compound; space group; functional; remark; energy of mixing from Se and S in the P3121 structure [meV/atom]
SeS; C2; vdW-DF-cx; doubtful: the cell and its end members may not have kept one structure; 44.02